First-principles data

HSE06@PBE predicts that Rb3NbS4 in I-42m (on the lattice of Rb3NbSe4) has a calculated energy gap of 3.6 eV.
GGA-PBEsol gives cubic MnS2 in Fd-3m, cubic (+1.5% [111] uniaxial strain, lateral dimensions fixed) a mean NN distance of 2.307 Å, a distance from manganese to the closest atom in its first coordination shell of 2.304 Å and a maximum distance from Mn to its first-shell neighbors of 2.312 Å.
MACE-MPA-0 (machine-learned potential) predicts that tetragonal Mn2FeNi in P4/mmm, tetragonal (uniaxial [110] strain of -0.75%) has a ΔE vs. the undeformed cell of 0.221 meV per atom and a uniaxial stress σ (positive in tension) of -0.769 GPa.
MACE-MPA-0 (machine-learned potential) gives cubic LaAlO3 in Pm-3m, cubic an E_form of -3.5 eV atom⁻¹. Measurements on LaAlO3 (perovskite, R-3c) find a formation enthalpy of -1801.6 kJ/mol (298 K).
r2SCAN+D3(BJ) gives AsI3 in R-3 (-0.8% uniaxial strain along [1-100]) a ΔE vs. the undeformed cell of 0.203 meV per atom and a uniaxial stress σ (positive in tension) of -0.192 GPa.
GGA-PBE gives rhombohedral BaTiO3 (under biaxial strain of +0.8% in the (10-10) plane) (remark: doubtful) a hole effective mass (harmonic mean over directions) of 1.465 m₀.
GGA-PBE predicts that rhombohedral AlSc4N5 in R-3m, rhombohedral has a G_H of 146.4 GPa, a Young's modulus (Voigt–Reuss–Hill average) of 355.1 GPa, a single-crystal elastic constant C11 of 414.3 GPa, a single-crystal elastic constant C12 of 114.4 GPa and a single-crystal elastic constant C13 of 87.35 GPa.
GGA-PBEsol predicts that trigonal Ba3ZrNb2O9 in P-3m1, trigonal has a frequency of the lowest Γ-point optical mode (negative values denote imaginary frequencies) of 94.67 cm⁻¹.
GGA-PBEsol gives trigonal Cd4SSeTe2 in P3m1, trigonal an atomic volume of 30 Å3/atom.
PBE0@PBE predicts that WMoO6 in P21/m has a calculated energy gap of 3.3 eV.
r²SCAN gives Rb2AgBiCl6 in Fm-3m a calculated energy gap of 2.1 eV.
EAM (force field) gives FeCoPdAu in Pmmm (+3% shear strain between [001] and [100]) a ΔE vs. the undeformed cell of 2.869 meV per atom and a shear stress σ_s of 2.246 GPa.